Simulation summary

crystal, space group, case, functional, remark, result
DyNi2Ge2, I4/mmm, -, TM, -, density of states within about 0.4 eV of the Fermi level 1.049 states/eV per atom; spin polarisation near the Fermi level -38.50 %; largest spin moment on one atom 4.593 μB
FrSeO₂F, "P2₁/m, no. 11", "(010) facet, 9.9 Å slab", sX-LDA, -, ionization energy 7.53 eV
Y₆Sb₂AsTe₃, "P-1, no. 2", "neutral Y vacancy (next to 3 Sb and 3 Te), 36 atoms per supercell, pure elements as reference", HSE06, doubtful: it includes the strain energy of another functional's geometry, formation energy 1.94 eV
Mg₈YAg₄, "C2/m, no. 12", "neutral Mg vacancy (14-fold site), 26 atoms per supercell, pure elements as reference", r2SCAN, -, formation energy 1.22 eV
La₄Zn₂In, "R-3m, no. 166", "(0001) facet, 8.4 Å slab", WC, -, work function 1.48 eV
ZrNbMn₂, "P4/mmm, no. 123", "(110) facet, 4.3 Å slab", PBEsol+SOC, -, net magnetic moment 0.72 μB/atom
Ta8CuN9, R3m, close pair, HISS, doubtful: it includes the strain energy of another functional's geometry, interaction energy of the pair (negative for attraction) -1.331 eV
Fe6Co, I4/mmm, -, MACE-MPA-0 (machine-learned potential), -, shear modulus (Hill average) 103.9 GPa; Young's modulus (Hill average) 268.8 GPa; elastic constant C11 309.8 GPa; elastic constant C12 172.1 GPa; elastic constant C13 170.1 GPa; elastic constant C33 309.3 GPa
ZnHfN2, P3m1, -, HSE06, -, calculated band gap 3.36 eV
SrAlGaS4, I222, -, HSE12, -, volume 23.6 Å³/atom
Ta₃NbP₄, "Pmm2, no. 25", -, r2SCAN, -, lattice constant a 3.325 Å; lattice constant b 3.329 Å; lattice constant c 11.41 Å
Ga₄Al₂AsSb₅, "P3m1, no. 156", "substitutional Bi impurity at the Sb site (site 3 of 5), on 1 of 20 sublattice sites", SCAN+rVV10, doubtful: it includes the strain energy of another functional's geometry, substitution energy 0.50 eV
YSeF, "P6₃/mmc, no. 194", "substitutional As impurity at the Se site, on 1 of 8 sublattice sites", LDA, doubtful, net spin moment of the cell 0.098 μB; largest spin moment on one atom 0.059 μB
WMo₃S₄Se₂Te₂, "P3m1, no. 156", "neutral Mo vacancy (next to 6 Te), 36 atoms per supercell, pure elements as reference", LAK, doubtful: it includes the strain energy of another functional's geometry, formation energy 2.27 eV
MgPb₂Se₃, "P-3m1, no. 164", "(10-10) facet, 3.6 Å slab", HSE06, -, electron affinity 3.54 eV
Cu₂FeAlO₄, "P-3m1, no. 164", "(10-10) facet, 7.3 Å slab", HSE06, -, net magnetic moment 0.62 μB/atom